First-principles data

[LDA on r2SCAN+rVV10 geometries] free-standing ZrO2 slab (parent phase: non-polar orthorhombic Pbcn, orientation: (001), cation layers: 6), planes indexed using lattice constants 5.0, 5.6, 5.2 Å, after adsorption of 2 H2O on each face of the 28 Å² cell (remark: the same calculation in r2SCAN+rVV10 missed its lab check; the Pbcn crystal isn't quite a minimum; it may have no barrier to the lower form; only metastable): surface formation energy (mean of both faces, relative to the crystal and free H2O at 0 K) = -0.59 J m-2
[transition-state theory on RPBE//r2SCAN+rVV10] otherwise clean Si(001)-2×1 under +1.5% in-plane strain, reaction SiH2Cl* → SiH2* + Cl* (decomposition of an adsorbed fragment; the group's Cl moves to a surface Si atom that is three or more bonds from its site, and its Si atom bonds to a surface Si atom that is two bonds from its site) at the two atoms of one dimer (Si-SiH2Cl and Si-Cl), lateral cell area of 2.44 nm² (remark: r2SCAN+rVV10 missed its lab check on barriers; a bare dimer is flat rather than buckled in some state; on this stretched face a flat dimer may be lower; the path was followed in a higher electronic state): log10 k (s⁻¹) for barrier crossing from the initial state of the path, 400 °C = 5.2, log10 k (s⁻¹) for barrier crossing from the initial state of the path, 600 °C = 6.8, log10 k (s⁻¹) for barrier crossing from the initial state of the path, 800 °C = 7.8, log10 k (s⁻¹) for barrier crossing from the initial state of the path, 1000 °C = 8.5
[r2SCAN-D4//ωB97X-D3(BJ)] electron-impact cracking of B2Br4 gas to BBr2BBr⁺ + Br + 2e⁻, parent molecule: diboron tetrabromide (remark: not checked against measurements): thermodynamic threshold energy at 0 K = 11.36 eV
[optB88-vdW//rev-vdW-DF2] NO* → N* + O* on Mo(110) (remark: not checked against measurements): ΔE_rxn (species adsorbed separately) = -3.22 eV